{"formula": "Co", "sg": "Fm-3m", "case": "(354) surface, unreconstructed, vicinal to (111)", "xc": "PBEsol", "remark": "not checked against measurements", "work function [eV]": 4.78, "experimental value": "Co (fcc, Fm-3m): work function 5 eV"}
{"formula": "aqueous Si–C bond cleavage by H2O, assisted by NH₃, in the low-k organosilicate model cluster Si(OH)F₂-CH₃", "case": "extra explicit waters: 3, etchant: 1 M, mechanism: associative", "xc": "DLPNO-CCSD(T)/CBS//B3LYP-D4 plus ωB97M-V/SMD solvation", "remark": "this method missed its lab check; the change with temperature is unreliable", "log10 of the Eyring rate per bond in s⁻¹ (80 °C, 1 mol/L of etchant)": -12.3}
{"formula": "B on Ta's site in amorphous Ru37Ta37N26", "case": "mean over sites", "xc": "r2SCAN", "remark": "a learned potential made the glass", "Bader charge of B [e]": 0.50, "Bader volume of B [Å³]": 7.3, "magnetic moment of B [μB]": 0, "distance from B to its nearest atom [Å]": 1.71}
{"formula": "alpha-quartz SiO2", "sg": "P3221", "case": "Zr on Si's site next to a vacancy of O, net spin 0 μB at charge +2 and 1 μB at charge +1, in a metastable form at charge +1", "xc": "HISS", "remark": "it has rearranged away from the named sites; one charge is never the lowest (negative U); an unsure charge correction; such values missed their lab check", "vertical emission energy if radiative (electron capture at charge +2) [eV]": 1.75, "vertical photoionization energy (electron release from charge +1) [eV]": 5.07, "vertical emission energy if radiative (hole capture at charge +1) [eV]": 3.90, "vertical photoionization energy (hole release from charge +2) [eV]": 7.22}
{"formula": "gaseous BBr3(OMe2)", "case": "name: tribromo(dimethyl ether)boron", "xc": "binary-encounter-Bethe (BEB) theory on G0W0 levels//ωB97X-D3(BJ)", "remark": "not checked against measurements", "total electron-impact ionization cross section at 10 eV [Å²]": 0.0894, "total electron-impact ionization cross section at 12 eV [Å²]": 1.72, "total electron-impact ionization cross section at 15 eV [Å²]": 4.94, "total electron-impact ionization cross section at 20 eV [Å²]": 10.2, "total electron-impact ionization cross section at 30 eV [Å²]": 17.2, "total electron-impact ionization cross section at 50 eV [Å²]": 22.2}
{"formula": "single Cu atom adsorbed at the B step edge (triangular microfacet) of Zr(0001)", "xc": "transition-state theory on RPBE with PBEsol's prefactor", "remark": "the same calculation in r2SCAN+rVV10 missed its lab check on barriers; the program warned about an electronic state; the slab's magnetism may be an artefact", "rate per path of descending the step by a hop (25 °C) [s⁻¹]": 24, "rate per path of descending the step by a hop (100 °C) [s⁻¹]": 3800, "rate per path of descending the step by a hop (250 °C) [s⁻¹]": 1.2e+06, "rate per path of descending the step by a hop (400 °C) [s⁻¹]": 3e+07}
{"formula": "bixbyite In2O3", "sg": "Ia-3", "case": "N on O's site next to a vacancy of In, on the In site with 6 O neighbours at a mean 2.19 Å, net spin 1 μB at charge +1 and 2 μB at charge 0, in a metastable form at charge +1", "xc": "DD-r2SCAN", "remark": "one charge is never the lowest (negative U); the host also self-traps holes; from an extrapolated curve; such barriers missed their lab check, and real ones can be far lower", "classical capture barrier from the configuration-coordinate curves (hole capture at charge 0) [eV]": 0.11, "Marcus capture barrier (hole capture at charge 0) [eV]": 0.04}
{"formula": "MgCl₂ surface with (101̄4) orientation", "case": "ligand transfer Cl* + Htfac → tfac* + HCl (tfac = trifluoroacetylacetonate), which hands tfac to a top Mg atom (originally bonded to 5 Cl), lateral cell area of 1.56 nm²", "xc": "r2SCAN+rVV10", "remark": "not checked against measurements", "adsorption energy before reaction (negative if bound) [eV]": -1.08, "reaction energy (from the separated reactants to the separated products) [eV]": -0.10, "reaction energy (from the separated reactants to the adsorbed products, before desorption) [eV]": 0.13}
{"formula": "zinc-blende SiGe", "case": "Ni_Si defect, ordered alloy phase, defect charge -2, spin quantum number 1, local symmetry close to C_3v", "xc": "HSE06", "net spin on all the Ge atoms [electrons]": 0.40, "net spin on all the Ni atoms [electrons]": 1.30, "net spin on all the Si atoms [electrons]": 0.30}
{"formula": "an N vacancy near the interface of pseudomorphic Al0.5Ga0.5N on GaN(0001)", "case": "4.1 Å into the Al0.5Ga0.5N from interface 2, the N face, (000-1), of GaN against Al0.5Ga0.5N, at a site bonded to 2 Al + 2 Ga", "xc": "HISS", "remark": "one site in one model; shallow levels aren't counted", "stable charge with the Fermi level at the VBM of GaN [e]": 3, "stable charge with the Fermi level at the CBM of GaN [e]": -1}
{"formula": "In-Zn-O in the amorphous phase (In:Zn at. ratio 5:1)", "case": "O atom (bonded to 4 In; 2.70 Å from the defect) at an O vacancy (charge 0; the missing O was bonded to 2 In and 2 Zn; nearest metals In at 1.6 Å, Zn at 1.9 Å, In at 2.2 Å, Zn at 2.7 Å and In at 3.8 Å)", "xc": "r2SCAN", "remark": "such values missed their lab check; a learned potential made the glass; it may ionize in a larger cell", "quadrupole coupling C_Q of ¹⁷O [MHz]": 2.10, "field-gradient asymmetry η": 0.65}
{"formula": "the reaction AlH(CH3)2* → Al(CH3)2* + H* on Al/Ni-terminated NiAl(110) precovered with 5.3 CH3 per nm²", "case": "0.94 nm² cell", "xc": "r2SCAN+rVV10//rev-vdW-DF2", "remark": "the same calculation in rev-vdW-DF2 missed its lab check on clean surfaces' barriers", "activation barrier from the adsorbed reactant [eV]": 0.26, "reverse activation barrier from the separately adsorbed products [eV]": 0.31, "energy of the transition state relative to the gas-phase reactant [eV]": -2.01, "energy of the transition state less that on the clean surface, both relative to the gas [eV]": 0.03}
{"formula": "amorphous phase of InGaZnO₄ (3 K/ps quench)", "case": "In atom (neighbours O at 2.17, 2.17, 2.20, 2.23 and 2.34 Å; H at 1.93 Å; nearest metal Ga at 3.05 Å; 1.93 Å from the defect) at an O vacancy holding two H (charge +2; as one H on metal and a hydroxyl; the missing O was bonded to 2 In and 2 Zn; nearest metals In at 2.1 Å, In at 2.1 Å, Zn at 2.2 Å, Zn at 2.5 Å and Ga at 3.4 Å)", "xc": "r2SCAN", "remark": "such values missed their lab check, which had only other elements; a learned potential made the glass", "quadrupole coupling C_Q of ¹¹⁵In [MHz]": 268, "field-gradient asymmetry η": 0.03}
{"formula": "short-circuited Fe(001)/BaTiO₃(001)/Fe(001) capacitor with a tetragonal P4mm film", "case": "16 cation planes thick, ending in TiO2 below and BaO above, bcc Fe strained to fit the film, abrupt single-domain model, polarized away from the top interface, planes counted from the interface that the polarization points away from", "xc": "r2SCAN+rVV10", "remark": "not checked against measurements", "density of states at the Fermi level in cation plane 7 [per eV per cation]": 0.0012, "density of states at the Fermi level in cation plane 8 [per eV per cation]": 0.097, "density of states at the Fermi level in cation plane 9 [per eV per cation]": 0.0013, "density of states at the Fermi level in cation plane 10 [per eV per cation]": 0.099, "density of states at the Fermi level in cation plane 11 [per eV per cation]": 0.0013, "density of states at the Fermi level in cation plane 12 [per eV per cation]": 0.10}
{"formula": "In-Zn-O in the amorphous phase (In:Zn at. ratio 1:5)", "case": "O atom (bonded to 4 Zn; 3.36 Å from the defect) at an O vacancy holding two H (charge 0; as two H on metals; the missing O was bonded to 2 In and 2 Zn; nearest metals Zn at 2.1 Å, Zn at 2.1 Å, In at 2.2 Å, In at 2.8 Å and Zn at 3.2 Å)", "xc": "HSE06 on r2SCAN geometries", "remark": "such values missed their lab check; a learned potential made the glass", "quadrupole coupling C_Q of ¹⁷O [MHz]": -2.85}
{"formula": "adsorbed AlHCl₂ → adsorbed AlHCl + adsorbed Cl on θ-CuAl₂(101) with Al/Cu termination", "xc": "rev-vdW-DF2", "remark": "this method missed its lab check", "activation barrier from the adsorbed reactant [eV]": 0.14, "energy of the transition state relative to the gas-phase reactant [eV]": -1.29}